Computed values

Mn5 Pt6 Sc1 [Cmmm] by DFT (r2SCAN) => mean Bader basin volume (Sc) 9.3 Å³, mean Bader basin volume (Mn) 10.5 Å³, mean Bader basin volume (Pt) 20.0 Å³
Zr2MnAu [P4/mmm] by DFT (r2SCAN) => colour CIELAB (L*) 80, colour CIELAB (a*) -1, colour CIELAB (b*) 10, colour CIELAB (C*) 10
P1 Te5 Zr4 [C2/m] by r2SCAN+rVV10 => elastic constant (C46) -5.5 GPa
Cs2NaCaBr5 [Cmc21] by r2SCAN+rVV10 => mean Bader charge (Cs) 0.83 e, mean Bader charge (Na) 0.87 e, mean Bader charge (Ca) 1.58 e, mean Bader charge (Br) -0.82 e
Co1 F6 Mg1 Sn1 [P312] by r2SCAN+U shifted to the HSE06 gap => refractive index at long wavelengths 1.61, electronic permittivity 2.61, refractive index at 589 nm 1.64, birefringence at long wavelengths 0.004, birefringence at 589 nm 0.005, Abbe number 34
In6 Sc5 Ti1 [Immm] by DFT (r2SCAN) => field gradient Vzz (Ti) -0.60 ×10²¹ V/m², field gradient's asymmetry (Ti) 0.23, quadrupole coupling size (Ti) 3.58 MHz, highest NQR line (Ti) 0.764 MHz
TlSrFeCl5 [C2/c] by r2SCAN+U+rVV10 => Curie Weiss temperature -0.94 K
Mg3NiAl3Si2 [P-62m] by DFT (r2SCAN) => electrons per atom (filled shells, Ni 3d) 9.0, band centre from the Fermi level (filled shells, Ni 3d) -2.20 eV, electrons per atom (filled shells, Al 3p) 2.6, band centre from the Fermi level (filled shells, Al 3p) -3.91 eV, electrons per atom (filled shells, Si 3p) 3.7, band centre from the Fermi level (filled shells, Si 3p) -2.99 eV